When a gain peak (mostly the antisymmetric C-H stretch of CH3 bonded to O) in the infrared difference spectrum (after less before, reacting groups only, field normal to the surface, 20 cm-1 line width) of the step O-H* + Hf(MeCp)2Me(OMe) → O-Hf(MeCp)2(OMe)* + CH4 on α-cristobalite SiO2(101) with 4.9 single silanols per nm² (1.6 nm² cell) is calculated with r2SCAN+rVV10 (remark: not checked against measurements; the product may have lower forms), the gain in integrated IR intensity per cell, taken as that of one line of matching height is 4.7 km/mol.
When an O atom (bonded to 2 In and 2 Ga; 3.03 Å from the defect) at interstitial H (charge +1; as a hydroxyl; nearest metals In at 2.7 Å, In at 2.8 Å, In at 2.9 Å, In at 2.9 Å and In at 3.0 Å) in a-In–Ga–Zn–O with cation ratio In:Ga:Zn = 2:3:1 is calculated with HSE06 on r2SCAN geometries (remark: such values missed their lab check; a learned potential made the glass), the C_Q(¹⁷O) is 4.25 MHz.
When the non-dissociated screw dislocation in zinc telluride (ZnTe) [F4̄3m, cubic] (slip vector 1/2⟨110⟩, dislocation line ∥ ⟨110⟩, minimum-energy core of those found, 21 Å between the two cores of the dipole) is calculated with dielectric-dependent r2SCAN hybrid on r2SCAN geometries (remark: not checked against measurements), the dislocation energy per unit length, including core and elastic contributions is 0.531 eV/Å.
When one NH3 molecule in porous OSG (SiCOH) with CH3/Si = 2/3 (Si₂₇C₁₈O₄₅H₅₄ cell) (at rest in the deepest energy well of a single cell, centered 2.71 Å from the closest atom of the undisturbed matrix, with a closest H–H contact of 2.30 Å) is calculated with r2SCAN+rVV10 (remark: the glass is a bond-switching model), the 7th highest guest harmonic frequency in the frozen-host approximation is 250 cm-1, the 8th highest guest harmonic frequency in the frozen-host approximation is 210 cm-1, the 9th highest guest harmonic frequency in the frozen-host approximation is 150 cm-1, the 10th highest guest harmonic frequency in the frozen-host approximation is 100 cm-1 and the 11th highest guest harmonic frequency in the frozen-host approximation is 80 cm-1.
We ran r2SCAN+rVV10 on a Hf atom (in C6H16HfN2; bonded to 2 N, and to 3 N of the surface) of the adsorbed product of the step N-H* + N-Hf(NEtMe)3* → (N)2Hf(NEtMe)2* + HNEtMe (earlier: Hf(NEtMe)4 binds at N-H and loses NEtMe as HNEtMe) on NH₂/NH-terminated β-Si₃N₄(0001) with 6.0 NH₂ nm⁻² and 6.0 NH nm⁻² (surface concentration Γ = 0.67 nm⁻²) (remark: the product may have lower forms) and found that its minimum bond distance r_min(Hf–N) is 2.05 Å, its maximum bond distance r_max(Hf–N) is 2.06 Å, its length of the shortest bond from hafnium to surface nitrogen is 2.10 Å, its d_max(Hf–N) to the surface is 2.49 Å and its z coordinate relative to the highest non-hydrogen atom of the slab without adsorbate is 1.1 Å.
We ran DFT-HSE06 on In substituting for Zr (In_{Zr}) in HZO (HfZrO₄) [P2₁, monoclinic] (ordered compound, μi set to the pure elements) (remark: a hybrid suits this metal reservoir poorly; not checked against measurements) and found that its defect formation enthalpy with the Fermi energy at midgap is 6.25 eV, its favored charge state for the Fermi level at the gap center is -1 e, its E_form at the VBM (q = +1) is 7.27 eV and its E_form at the VBM (q = -1) is 9.12 eV.
We ran TASK on r2SCAN geometries on arsenic-doped 3C-SiC (F-43m) with [As_C] = 7.6×10²⁰ cm⁻³ (1.56% of that sublattice) (regularly spaced neutral dopants, constrained to the pristine r2SCAN cell, no SO coupling) (remark: the same calculation in HSE06 missed its lab check) and found that its optical mass m_opt of the unperturbed host bands filled to the same electron concentration is 0.322 mₑ and its unscreened plasma energy Ep for an equal density of conduction electrons in the frozen band structure of the undoped crystal is 1.80 eV.
We ran DFT-PBEsol on a random distribution of Si on the Mo sublattice of molybdenum disilicide (MoSi₂) [I4/mmm, tetragonal] (5.8 defects per 100 lattice sites, i.e. 17% of the Mo sublattice) and found that its typical nearest-neighbour Mo–Mo separation is 3.17 Å, its typical distance d(Mo–Si) to the closest Si atom is 2.57 Å and its typical nearest-neighbour Si–Si separation is 2.53 Å.